Computed values

Within r2SCAN+rVV10, polar orthorhombic (Pca21) HfO2 with Ca on 3.12% of the cation sites and compensating vacancies on 1.56% of the O sites ((001) film at +3% biaxial strain, one quasi-random Hf31CaO63 cell) is found to have a CN_eff(Ca) of 5.9, a mean bond length of calcium atoms of 2.330 angstrom, a CN_eff(Hf) of 6.4, a mean bond length of hafnium atoms of 2.139 angstrom, a CN_eff(O) of 3.3 and a mean bond length of oxygen atoms of 2.143 angstrom.
ZrO$_{2}$ in the tetragonal P42/nmc structure with Ca replacing 3.12% of the cations, charge-balanced by vacancies on 1.56% of the O sites (in-plane lattice fixed to the polar phase's (111) plane at 0% biaxial strain, most stable orientation of this phase, one Zr$_{31}$CaO$_{63}$ special quasirandom structure) was studied in r2SCAN+rVV10, where its CN_eff(Ca) equals 6.7, its mean bond length of calcium atoms equals 2.322 angstrom, its CN_eff(Zr) equals 6.6, its mean bond length of zirconium atoms equals 2.154 angstrom, its CN_eff(O) equals 3.3 and its mean bond length of oxygen atoms equals 2.158 angstrom.